Simulation summary

formula  case  theory  remark  titanium 2p3/2 core-electron binding energy shift (ΔCEBE) from the same level in the substrate [eV]
clean rutile TiO2(110)  surface Ti atom (bonded to 5 O, and to N of the adsorbate; 1.2 Å below the adsorbate-free surface's top heavy atom; one of 2 alike) beside reacted Hf(NMe2)4 (split into C6H18HfN3 (on O and Ti) and C2H6N (on Ti)), coverage 0.87 per nm²  PBEsol ΔSCF on r2SCAN+rVV10 geometries  its lab check passed, but had no case like this; other products may be lower; less sure, as electrons probably drifted into a level that the hole pulls down; less sure for a transition metal in a compound  0.06